DFT results

zirconium mononitride (ZrN) (P63/mmc), (10-10) surface, 11.0 Å film by GGA-PBEsol → density of states within about 0.2 eV of the Fermi level 0.370 states/eV per atom
Pb, (001) film, about 7 Å thick by GGA-PBE → density of states within about 0.2 eV of the Fermi level 0.808 states/eV per atom